DFT results

[PBEsol] La:ZrO2 (polar Pca2_1, 12.5% cation substitution, adjacent cation planes ⊥ a filled in sequence, compensating vacancies on 3.12% of O sites), zero stress, Zr28La4O62 supercell, single domain, axis 1 ∥ long axis, axis 3 ∥ P (fluorite reference) (remark: not checked against measurements; a more distorted form of the stress-free polar phase is lower): piezoelectric modulus d33 = -0.6 pm/V, piezoelectric modulus d31 = 0.0 pm/V, piezoelectric modulus d32 = -8.4 pm/V, piezoelectric modulus d15 = -3.6 pm/V, piezoelectric modulus d24 = 5.4 pm/V, effective thin-film piezoelectric constant d33,f, clamped in plane, along c = -2.95 pm/V
[HSE06-D3//r2SCAN+rVV10] HNCO adsorbate on the (101) surface of α-cristobalite SiO2 with a single silanol coverage of 4.9 per nm², coverage 0.61 per nm², reacted: CH2NO2 (with OH from the surface, on Si) (remark: the same calculation in r2SCAN+rVV10 missed its lab check; other products may be lower): reactive adsorption energy from the gas (negative if exothermic) = -0.73 eV
[HSE06 (relaxed in HSE06)] F on O's site in amorphous In-Ga-Zn oxide (In:Ga:Zn = 2:1:2), at an O site originally bonded to Ga at 1.78 Å, Ga at 1.91 Å, In at 2.15 Å (remark: a learned potential made the glass; not checked against measurements; one site in one model; the glass itself moved as HSE06 relaxed it): V_O filling energy per ½F2 (charge 0 vacant, +1 occupied, εF at the CBM, negative if energy is released) = -4.29 eV, V_O filling energy per ½F2 (charge +2 vacant, +1 occupied, εF at the CBM, negative if energy is released) = -4.00 eV
[optB88-vdW//r2SCAN+rVV10] a-Al2O3 slab with 7.2 surface OH per nm², reaction [C5H7O2]* + WCl5 → Cl* + [C5H7O2]WCl4 at a full inhibitor layer of acetylacetone (enol) (bound by Hacac + OH* → C5H7O2* + H2O; 3.6 per nm²), supercell area of 1.11 nm² (remark: not checked against measurements; one patch of a glass that a learned potential made; the slab has a lower form): E(separated products) − E(separated reactants) = -0.27 eV
[r2SCAN+rVV10] a shorted capacitor of polar (Pca21) Hf0.5Zr0.5O2 (001) between Mo(110) electrodes, 8 cation planes thick, ordered alloy, bcc Mo strained to fit the film, abrupt single-domain model, polarization counted from cubic fluorite, polarized from bottom to top, with one O vacancy between cation planes 6 and 7 from the bottom, on a site that is threefold in the bulk, one per 79 Å², neutral cell, planes counted from the interface that the polarization points away from (remark: not checked against measurements): defect-induced band shift in cation layer 7 with respect to the Fermi level = -0.01 eV, defect-induced band shift in cation layer 8 with respect to the Fermi level = 0.00 eV
[PBEsol] (21-32) twin boundary in hcp rhenium (remark: not checked against measurements): work of separation per unit area = 6.18 J/m2
[LAK on r2SCAN geometries] InGaZnO4 in a low-density amorphous state at 4.75 g/cm³, In atom (neighbours O at 1.97, 2.03, 2.08 and 2.22 Å; nearest metal Zn at 2.90 Å; 2.39 Å from the defect) at an O vacancy holding two H (charge +1; as two H on metals; the missing O was bonded to 2 In and 1 Ga; nearest metals Ga at 1.7 Å, In at 2.0 Å, In at 2.4 Å, Ga at 3.3 Å and Zn at 3.9 Å) (remark: a learned potential made the glass; the structure isn't a minimum in HSE06; the isotropic part lacks core polarization; this form is never the stable one in HSE06): ¹¹⁵In isotropic hyperfine coupling constant = -46.2 MHz, ¹¹⁵In hyperfine interaction along the principal axis of weakest coupling = -44.0 MHz, middle eigenvalue of the In-115 hyperfine matrix (ordered by magnitude) = -44.5 MHz, principal value of A(¹¹⁵In) with the largest magnitude = -50.2 MHz
[PBEsol + transition-state theory with r2SCAN vibrations] RhSi (Pnma), Rh excess of 0.2 at.% (remark: the same calculation in r2SCAN missed its lab check on diffusion in compounds; a lower path may exist): -d ln D/d(1/kBT) at 300 °C, D being the net-transport (not tracer) diffusivity of Si along b = 1.11 eV, log10 of the mass-transport (non-tracer) diffusion coefficient of Si along the b axis in cm²/s at 100 °C = -21.4, log10 of the mass-transport (non-tracer) diffusion coefficient of Si along the b axis in cm²/s at 300 °C = -16.2, log10 of the mass-transport (non-tracer) diffusion coefficient of Si along the b axis in cm²/s at 400 °C = -14.7
[rev-vdW-DF2 on r2SCAN+rVV10 geometries] a-BN with sp² hybridization, one He atom, in the ring of 7 B and 7 N forming one cell's limiting constriction, whose centre lies 1.7 Å from the nearest atom of the undistorted network, shortest contact 2.19 Å for He···N (remark: not checked against measurements; the glass is a bond-switching model): Ea for permeation (highest transition state on the easiest route through the glass vs. the free gas) = 0.92 eV, Ea for diffusion (highest transition state on the easiest route through the glass vs. the most stable site) = 0.99 eV
[LAK on r2SCAN geometries] InGaZnO4 (R3m) with Sn on 4% of the In sites (4.9×10²⁰ cm⁻³), crystal with Ga and Zn in separate layers, periodic array of neutral dopants, at the undoped r2SCAN lattice, no spin-orbit coupling (remark: the same calculation in HSE06 missed its lab check): theoretical doping-induced band gap change between the host-like band edges = -0.049 eV
[r2SCAN+rVV10] single Cu atom on suspended single-layer 1T-HfS2 with one V_S in the top face (remark: not checked against measurements): crossing barrier from the upper face to the lower face, with the landed adatom as initial state = 1.53 eV, energy barrier for penetration through the sheet from below, measured from the landing site = 0.52 eV
[DD-r2SCAN] beta-Si3N4, Ag at an interstitial site, overall spin moment 0 μB when the defect charge is +1, 1 μB when it is 0: configuration coordinate displacement ΔQ for the +1/0 transition = 1.17 amu^½ Å, max. atomic displacement, +1/0 = 0.14 Å
[a collision-limit estimate on r2SCAN-D4//PBE0-D3(BJ) with Lindemann falloff] the gas-phase reaction C2H4 → CH2CH + H (remark: not checked against measurements): lg(k_upper / s⁻¹) at 300 °C, 100 Pa of N2 = -24.9
[optB88-vdW on rev-vdW-DF2 geometries] bare m-WO3(001) surface, ordered monolayer of the phosphonic acid C12H27O3P (R-PO(OH)2 → RPO3H* + H*, R = dodecyl, H* on a surface anion) (remark: this kind of calculation missed its lab check; at one density or more, protons moved, so the layer isn't quite the equation's product): more stable of the coverages 1.84 and 3.69 by energy per molecule = 3.69 molecules/nm²
[HSE06-D3//r2SCAN+rVV10] SiH4 on Ge(111) whose top Ge atoms each carry one Cl, associative (non-dissociative) adsorption at 0.80 nm⁻² (remark: not checked against measurements): energy of adsorption, negative when adsorption is favorable = -0.18 eV
[r2SCAN+rVV10] a single Au adatom on Ru(0001), with a full layer of H in fcc hollows, unreacted with the surface (remark: this method missed its lab check; rests on an intact structure that is metastable against reacting with the surface): E_bind vs. free atom (> 0 if bound) = 2.22 eV
[r2SCAN + Landauer transport] MnP-type NiSi(010) / about 5 Å of melt-quenched TaN / MnP-type NiSi(010) junction, arithmetic mean of 3 small samples, bottom-up order, close-packed directions of the two crystals parallel (remark: this method missed its lab check on sharp joins of pure metals; a learned potential made the glass; the film has reacted with the leads): resistance-area product = 4.32 fΩ m²
[harmonic transition-state theory on r2SCAN+rVV10//rev-vdW-DF2] HCOOH* dissociation to CHOH* and O* on the PhEt-covered Mo(110) surface (1.7 PhEt/nm²), 1.75 nm² cell, PhEt: ethylbenzene (remark: the same calculation in rev-vdW-DF2 missed its lab check on clean surfaces' barriers; the search may have missed a lower arrangement of the layer; any barrier to entering the layer is left out): log10(sr) at 300 °C, with sr the reactive sticking coefficient without blocking by the layer = 0.0
[RPBE on r2SCAN geometries] Sc (P6_3/mmc), γ-line for a rigid shift of 1/3[-12-10] on the (10-11) plane (remark: not checked against measurements): unstable SFE with out-of-plane relaxation only = 506 mJ/m²
[r2SCAN] amorphous mixed oxide of indium, gallium and zinc in the atomic proportions 1:2:1, O atom (bonded to 1 In and 2 Ga; 3.32 Å from the defect) at an O vacancy (charge 0; the missing O was bonded to 3 In and 1 Ga; nearest metals In at 1.3 Å, Ga at 2.0 Å, In at 2.4 Å, In at 2.5 Å and Zn at 3.1 Å) (remark: such values missed their lab check; a learned potential made the glass): ¹⁷O quadrupole coupling C_Q (eQV_zz/h) = 5.55 MHz, asymmetry parameter of the nuclear quadrupole interaction = 0.31
[r2SCAN] amorphous In-Ga oxide (In:Ga = 3:1), O atom (neighbours Ga at 1.78 Å (which has 4 O), In at 2.15 Å (6 O), In at 2.15 Å (5 O); 3.81 Å from the defect) at interstitial H (charge -1; as H on metal; nearest metals In at 1.8 Å, In at 1.9 Å, Ga at 3.1 Å, In at 3.2 Å and In at 3.4 Å) (remark: such values missed their lab check; a learned potential made the glass; usually not the lowest form at this charge; includes a lasting rearrangement of the glass): ¹⁷O quadrupole coupling C_Q (eQV_zz/h) = 4.35 MHz, asymmetry parameter of the nuclear quadrupole interaction = 0.68
[r2SCAN-D4//ωB97X-D3(BJ)] the gas-phase ligand exchange MoHCp(CO)3 + AlH3 → MoH2(CO)3 + AlH2Cp (remark: not checked against measurements): enthalpy of the singlet transition state for step 1 of 2 relative to the separated reactants at 298 K = 58.6 kJ mol⁻¹
[HSE06] erbium-doped wurtzite GaN (41.7% of cation sites), 0 GPa, Ga28Er20N48 quasirandom supercell, single configuration (remark: not checked against measurements): thickness coupling coefficient kt² = 13.0 %
[r2SCAN + T-matrix and Boltzmann transport] MgO (Fm-3m), interstitial Zn, charge +2, no free-carrier scattering, 1e20 defects/cm³ (remark: this method missed its lab check on dopants that give free carriers; the defect's scattering is probably a little low): loss of lattice thermal conductivity (LTC) at 300 K = 41 %, defect-induced thermal resistivity at 300 K = 13 m K/kW
[PBEsol] monoclinic (P21/c) Hf0.5Zr0.5O2 with Mg on 3.12% of the cation sites and compensating vacancies on 1.56% of the O sites, clamped to the polar phase's (111) plane at 0% biaxial strain, in its own lowest orientation, one quasi-random Zr16Hf15MgO63 cell (remark: not checked against measurements; the monoclinic phase is strongly distorted): pseudocubic short-axis length = 5.067 Å, pseudocubic lattice parameter bpc, with apc ≤ bpc ≤ cpc = 5.170 Å, longest pseudocubic lattice parameter = 5.382 Å
[r2SCAN+rVV10] isolated slab with 6 metal-atom layers built from bulk ferroelectric Pca21 HfO2 in the (100) orientation, polar axis along c, 1 H2O adsorbed on each surface per 25 Å² cell (remark: not checked against measurements): effective coordination number in cation layer 1 from the surface, averaged over both faces = 6.2, effective coordination number in cation layer 2 from the surface, averaged over both faces = 6.6, effective coordination number in cation layer 3 from the surface, averaged over both faces = 6.8
[HSE06] Si-I, Ga–B complex (Ga_{Si}–B_{Si}), charge-state-specific ground-state geometry (remark: the spin is unsure): lowest eigenvalue of the elastic dipole tensor in charge state 0 (positive for lattice expansion) = -6.8 eV, intermediate principal elastic dipole component, charge 0 (sign convention: positive = expansive) = -2.6 eV, largest eigenvalue of the defect force-dipole tensor at charge 0 (positive when the defect expands the lattice) = -2.6 eV
[ωB97X-D3(BJ)] gas-phase conversion of SiHCl3 to SiCl3NHC(CH3)3 via protonolysis by (CH3)3CNH2 with release of H2: ΔSr(T = 298 K, P = 1 bar) = -51.0 J/(mol K), zero-point vibrational energy contribution to the heat of reaction = -20.8 kJ mol⁻¹
[rev-vdW-DF2] adsorbed CH3CH2CH3 on the Al-terminated γ-TiAl(110) surface: ΔZPE of adsorption = 0.01 eV, Bader net charge Q_ads = -0.06 e, Δφ on adsorption at 1.37 nm² per adsorbate = -0.07 eV, highest-frequency harmonic mode of the adsorbate = 2998 cm⁻¹
[r2SCAN+rVV10] Si2Cl6 on the bare InP(110) surface, associative (non-dissociative) adsorption at 0.68 nm⁻² (remark: at best metastable, as a reacted form is lower in r2SCAN+rVV10): sum of the net atomic Bader charges over the adsorbate = -0.21 e, vacuum level shift ΔE_vac due to adsorption = 0.26 eV
[PBEsol] ZrO2:Ti (Pca2₁, Ti on 6.25% of cation sites), (001)-oriented film at +1% biaxial strain, single Zr30Ti2O64 special quasirandom structure, lowest unconstrained polarization-switching path found for 32 formula units (remark: not checked against measurements; the path passes a structure below both polar states): ferroelectric switching barrier = 10.2 meV per formula unit
[r2SCAN+rVV10] sphalerite-structure ZnO:Mg (16.7 at.% of cations), 0 GPa, Zn40Mg8O48 quasirandom supercell, single configuration: cell volume divided by the number of cation sites = 23.40 Å³